Simulation summary

cobalt (space group Fm-3m), unsupported 0.52-nm-thick nanosheet with (100) faces, made, d = 3 ML, current parallel to [011], T = 300 K; RPBE on rescaled PBEsol geometries (remark: not checked against measurements); ballistic Landauer conductance per width 11.2 G₀/nm; ballistic conductance per unit area 1.63 ×10¹⁵ S/m²; ratio of ballistic conductance per cross-sectional area to that of the bulk 1.02; electrical conductivity normalized to the bulk value for the same constant relaxation time 1.10; ratio of majority-spin to total ballistic conductance 37 %
a-Si3N4 slab terminated by NH2 (4.3 nm⁻²) and NH (4.3 nm⁻²), reaction N-H* + Hf(NMe2)4 → N-Hf(NMe2)3* + HNMe2 (Hf(NMe2)4 = tetrakis(dimethylamido)hafnium) at a full inhibitor layer of benzotriazole (bound by benzotriazole + NH2* → C6H4N3* + NH3; 3.4 per nm²), surface cell area 1.16 nm², p = 10 Pa; transition-state theory on rev-vdW-DF2//r2SCAN+rVV10 (remark: not checked against measurements; from a constrained structure, not a true saddle; its edge-sharing tetrahedra may be unusually reactive; one patch of a glass that a learned potential made; the final products' energy is unknown; the slab has a lower form; with estimated vibrations); log10 of the site-normalized net reaction rate in s⁻¹ at 150 °C, with competing channels neglected -51.1; log10 of the site-normalized net reaction rate in s⁻¹ at 250 °C, with competing channels neglected -42.6; log10 of the site-normalized net reaction rate in s⁻¹ at 350 °C, with competing channels neglected -36.8
breaking of the Si-C bond by H2O attack on Si(OH)3-CH3 (a molecular model of low-k organosilicate) in aqueous media, direct mechanism in pure water, no adduct, 3 extra explicit H2O, alternative to the lowest-energy path found; DLPNO-CCSD(T)/CBS//B3LYP-D4 plus ωB97M-V/SMD solvation (remark: this method missed its lab check); effective activation Gibbs energy at 25 °C (maximum rise above the lowest preceding minimum, reactants included) 221.3 kJ mol⁻¹
yttrium monosilicide (space group Cmcm), 0.2 at.% Si-rich; RPBE + dilute-defect thermodynamics (remark: the same calculation in r2SCAN missed its lab check on diffusion in compounds); Q_eff for Y interstitial-mediated diffusion, ∥ b, 300 °C (E_f + E_m) 8.93 eV
the bcc Mo(110) / 3 atomic planes of N-terminated rock-salt TiN(111) / fcc Cu(111) junction, listed from the bottom up, matched at 10:9:12 surface cells, strained by up to 1.9%, each crystal's close-packed rows turned from the last one's by 0° then 29°; PBEsol + Landauer transport (remark: the same calculation in r2SCAN missed its lab check on sharp joins of pure metals; an idealized interface); area-normalized resistance 6.18 fΩ m²; ⟨R⟩ for electrons impinging from the bottom Mo lead 88.3 %; mean electron reflectivity seen from the upper Cu 87.2 %; Landauer conductance divided by cross-sectional area 0.1420 ×10¹⁵ S/m²
β-gallium(III) oxide (space group C2/m), Ga vacancy adjacent to a Ge-on-Ga substitution (V_Ga–Ge_Ga), charge -1, spin 1/2, on the Ga site with 4 O at a mean 1.84 Å and the Ga site with 4 O at a mean 1.84 Å, about Cs symmetry, nucleus: Ge with 6 O at 1.84 to 1.95 Å, part of the defect, 3.82 Å from the atom with the most spin; r2SCAN on HSE06 geometries (remark: this charge is never the stable one; the isotropic part lacks core polarization); ⁷³Ge Fermi contact hyperfine interaction 0.79 MHz; ⁷³Ge dipolar hyperfine constant T (A∥ = a_iso + 2T) -0.06 MHz
an isolated pair of neutral B and Y atoms, lowest electronic state found, classical scattering by the repulsive part of the potential, Y striking B at rest, by laboratory energy; scalar-relativistic r2SCAN (remark: not checked against measurements); S_n at 922 eV 431 eV Å²; S_n at 2767 eV 719 eV Å²; S_n at 9224 eV 1060 eV Å²; S_n at 27673 eV 1320 eV Å²
elementary step O2* → 2O* on Ru(0001) in the presence of 2.9 C2H5* per nm², slab cell with a surface area of 1.02 nm²; rev-vdW-DF2 (remark: this method missed its lab check on clean surfaces' barriers; the layer rearranges into a higher form than its reference, and a lower one may exist; the search may have missed a lower arrangement of the layer; no saddle, as the path falls straight to the products); proposed-path E_max relative to infinitely separated product adsorbates 4.03 eV
a 3-layer stack of WSe2 in AbA BcB AbA stacking, sites lettered from the bottom, anions in capitals, doped by two symmetric gates, carriers at 300 K, atoms held fixed, steps are vacuum above minus below, each extrapolated to the plane midway between the outermost atoms; r2SCAN+rVV10 (remark: this method missed its lab check); electrostatic potential jump at a sheet electron density of 3×10¹³ cm⁻² 0.0 mV
In-Ga-Zn oxide (amorphous, 1:3:2 metal atomic ratio), O atom (bonded to 3 Ga; 3.72 Å from the defect) at an O vacancy (charge 0; the missing O was bonded to 1 In and 2 Ga; nearest metals Ga at 1.5 Å, Ga at 1.6 Å, In at 2.7 Å, Zn at 3.3 Å and In at 3.5 Å); r2SCAN (remark: not checked against measurements; a learned potential made the glass; with the core hole its sign may differ); O 1s binding energy shift in the initial-state approximation, relative to the O mean in the pristine film 0.20 eV; initial-state contribution to the O 1s binding energy shift, referenced to the same atom with no defect present -0.12 eV
unsupported 5-cation-layer HfO2 (111) slab cleaved from the monoclinic P21/c phase, adsorbate density 3 NH3/49 Å² on each face; r2SCAN+rVV10 (remark: not checked against measurements); ⟨d_M–O⟩ for surface μ_4-O 2.19 Å; mean Bader charge q_B of μ_4-O at the surface -1.35 e
gas-phase reaction GeMe3(NEtMe) → GeMe3(NHMe) + C2H4; ωB97M(2)//PBE0-D3(BJ) (remark: not checked against measurements); ΔH‡_298K for a single step 258.6 kJ mol⁻¹
gas-phase ion-pair formation e⁻ + Ru(CO)3(PMe3) → Ru(CO)3⁻ + PMe3⁺ + e⁻; ωB97M-V//ωB97X-D3(BJ) (remark: not checked against measurements); thermodynamic energy threshold E_thr at 0 K 8.26 eV
gas-phase reaction Ga(NMe2)(OH)2 → Ga(NMe2)(OH) + OH; ωB97M(2)//PBE0-D3(BJ) (remark: not checked against measurements); bond dissociation enthalpy (BDE) at 298 K 432.7 kJ mol⁻¹
amorphous InGaZnO4 of low density (5.53 g/cm³), O atom (of a hydroxyl; neighbours Zn at 2.09 Å (which has 4 O), Ga at 2.11 Å (5 O), In at 2.15 Å (5 O); H at 0.993 Å; 0.99 Å from the defect) at interstitial H (charge +1; as a hydroxyl; nearest metals Zn at 2.5 Å, In at 2.6 Å, Zn at 2.6 Å, Ga at 2.7 Å and Zn at 2.9 Å), 1 eV broadening, energy scale calibrated to ZnO's measured peak; LAK with a full core hole on r2SCAN geometries (remark: not checked against measurements; a learned potential made the glass; the structure isn't a minimum in HSE06; includes a lasting rearrangement of the glass); peak absorption cross section at the oxygen K edge (1st peak out of 2) 1.34 Mb; O K-edge absorption cross section at the 2nd of 2 peaks 0.60 Mb
reaction Mo((CH3)3CN)2(N(CH3)2)2* + O* → Mo(CH3C(CH2)(CH3)N)((CH3)3CN)(N(CH3)2)2* + OH* on Mo(321); RPBE//rev-vdW-DF2 (remark: this method puts whole depositions too far uphill); energy change of the surface reaction, each species adsorbed on its own -0.05 eV